We ran DFT (PBEsol) on CuNiCo (P3m1) and found that its electronic density of states near the Fermi level (within about 0.4 eV) is 1.068 states/eV per atom, its spin polarization near EF is -62.44 % and its maximum local spin moment is 1.583 μB.
We ran r2SCAN meta-GGA on Pd2SrAsSb (I4mm) and found that its electronic density of states near the Fermi level (within about 0.4 eV) is 0.401 states/eV per atom.
We ran rSCAN on Ru4NbTaTi2 (P4/mmm) (remark: doubtful) and found that its electronic density of states near the Fermi level (within about 0.4 eV) is 0.776 states/eV per atom.
We ran DFT (PBEsol) on Pb2GeSi (P-4m2) and found that its electronic density of states near the Fermi level (within about 0.4 eV) is 0.141 states/eV per atom.
When TiS (Cmcm) is calculated with DFT (PBEsol) (remark: doubtful: the average over energy may be far from the value at the Fermi level itself, and can even change the other way), the electronic density of states near the Fermi level (within about 0.4 eV) is 0.560 states/eV per atom.
When CoFeB2 (Pmn21) is calculated with AM05, the electronic density of states near the Fermi level (within about 0.4 eV) is 0.685 states/eV per atom and the maximum local spin moment is 1.201 μB.
When TiZr (P-6m2) (1 + 1 superlattice) is calculated with DFT (PBE), the electronic density of states near the Fermi level (within about 0.4 eV) is 1.213 states/eV per atom.
When TiTaV2C4 (P2/m) (1 + 1 superlattice) is calculated with DFT (PBEsol) (remark: doubtful: the average over energy may be far from the value at the Fermi level itself, and can even change the other way), the electronic density of states near the Fermi level (within about 0.4 eV) is 0.423 states/eV per atom.
When Bi2Ca (Cmcm) is calculated with r2SCAN meta-GGA, the electronic density of states near the Fermi level (within about 0.4 eV) is 0.324 states/eV per atom.
When InTaSeS (Pmm2) (3 + 3 superlattice) is calculated with DFT (PBEsol), the electronic density of states near the Fermi level (within about 0.4 eV) is 0.370 states/eV per atom.
When Hf2S2SeTe (Cm) is calculated with rev-vdW-DF2, the electronic density of states near the Fermi level (within about 0.4 eV) is 0.185 states/eV per atom.
We ran revPBE on CoRu2W (P-6m2) and found that its electronic density of states near the Fermi level (within about 0.4 eV) is 1.146 states/eV per atom, its spin polarization near EF is -8.23 % and its maximum local spin moment is 1.600 μB.
When Pt3As (I4/mmm) is calculated with DFT (PBEsol), the electronic density of states near the Fermi level (within about 0.4 eV) is 0.560 states/eV per atom.
When MnP-type PdGe (Pnma) is calculated with optB88-vdW, the electronic density of states near the Fermi level (within about 0.4 eV) is 0.310 states/eV per atom.
When PdPtNi2Zn4 (Pmmm) (2 + 2 superlattice) is calculated with DFT (PBEsol), the electronic density of states near the Fermi level (within about 0.4 eV) is 0.304 states/eV per atom.
We ran rev-vdW-DF2 on TiSeS (P3m1) (3 + 3 superlattice) (remark: doubtful) and found that its electronic density of states near the Fermi level (within about 0.4 eV) is 0.279 states/eV per atom.
We ran RPBE on fcc Ca (Fm-3m) and found that its electronic density of states near the Fermi level (within about 0.4 eV) is 1.109 states/eV per atom, its direction-averaged Drude plasma frequency is 4.812 eV and its orientationally averaged ρλ figure of merit is 11.66 10⁻¹⁶ Ω m².
We ran DFT (PBEsol) on Au2Cu2In3Sn (Pmm2) and found that its electronic density of states near the Fermi level (within about 0.4 eV) is 0.338 states/eV per atom.
We ran LDA (VWN) on Cu2OSe (C2) and found that its electronic density of states near the Fermi level (within about 0.4 eV) is 0.398 states/eV per atom.
We ran SCAN on PdNiAuGe (P3m1) (remark: doubtful) and found that its electronic density of states near the Fermi level (within about 0.4 eV) is 0.617 states/eV per atom.
When L12 FeNi3 (Pm-3m) is calculated with DFT (PBE), the electronic density of states near the Fermi level (within about 0.4 eV) is 0.875 states/eV per atom, the spin polarization near EF is -60.38 % and the maximum local spin moment is 2.899 μB. Experiment gives it an ordered moment of 3.1 μB (single crystal, for Fe, 300 K, atomically ordered, neutron scattering).
When AlMnIn2O6 (P-6m2) (1 + 1 superlattice) is calculated with r2SCAN meta-GGA, the electronic density of states near the Fermi level (within about 0.4 eV) is 0.064 states/eV per atom, the spin polarization near EF is 88.53 % and the maximum local spin moment is 3.710 μB.
When TiCrCo2Sb2 (R3m) is calculated with DFT (PBEsol), the electronic density of states near the Fermi level (within about 0.4 eV) is 0.540 states/eV per atom, the spin polarization near EF is 93.37 % and the maximum local spin moment is 2.431 μB.
We ran WC on SrPdPt (Imma) (1 + 1 superlattice) and found that its electronic density of states near the Fermi level (within about 0.4 eV) is 0.519 states/eV per atom.